DD-r²SCAN predicts that C on O's site next to Ge on Si's site in α-quartz SiO2 in P3221 (in its lowest form at each charge) (remark: the supercell may bias an open shell's anisotropy; not checked against measurements) has an algebraically smallest eigenvalue of P$_{ij}$, the elastic dipole tensor, in the -1 charge state with E$_F$ at the valence-band edge (positive if the crystal expands) of -0.1 eV, a middle of the three eigenvalues of the elastic dipole P, charge state q = -1, Fermi level pinned at the VBM, P > 0 for expansion of 1.6 eV and a maximum eigenvalue of the elastic dipole tensor P$_{ij}$ for q = -1 and E$_F$ = E$_{VBM}$ (positive = expansive) of 7.5 eV.

DFT-HSE06 predicts that Ca on Ga's site next to Sn on Ga's site in wurtzite GaN in P63mc (in its lowest form at each charge) (remark: not checked against measurements) has an algebraically smallest eigenvalue of P$_{ij}$, the elastic dipole tensor, in the +1 charge state with E$_F$ at the valence-band edge (positive if the crystal expands) of 16.8 eV, a middle of the three eigenvalues of the elastic dipole P, charge state q = +1, Fermi level pinned at the VBM, P > 0 for expansion of 24.2 eV and a maximum eigenvalue of the elastic dipole tensor P$_{ij}$ for q = +1 and E$_F$ = E$_{VBM}$ (positive = expansive) of 24.6 eV.

DD-r²SCAN predicts that the vacancy-boron pair ($\mathrm{Vac_{Si}}$–$\mathrm{B_{Si}}$) in 4H-carborundum in No. 186 (in its lowest form at each charge) (remark: the spin is unsure; the pair may not be bound; not checked against measurements) has an algebraically smallest eigenvalue of P$_{ij}$, the elastic dipole tensor, in the -3 charge state with E$_F$ at the valence-band edge (positive if the crystal expands) of -9.9 eV, a middle of the three eigenvalues of the elastic dipole P, charge state q = -3, Fermi level pinned at the VBM, P > 0 for expansion of -4.5 eV and a maximum eigenvalue of the elastic dipole tensor P$_{ij}$ for q = -3 and E$_F$ = E$_{VBM}$ (positive = expansive) of 7.1 eV.

DFT-HSE06 gives Sc on Hf's site next to interstitial Cu in monoclinic HfO2 in P21/c (in its lowest form at each charge) (remark: not checked against measurements) a lowest principal value of the force dipole tensor at defect charge q = 0 (positive when it dilates the crystal) of 3.0 eV, a median of the three elastic dipole tensor eigenvalues for the defect with charge 0 (positive when the crystal tends to expand) of 5.4 eV and a largest principal value of the elastic dipole tensor in charge state 0 (positive for lattice expansion) of 10.8 eV.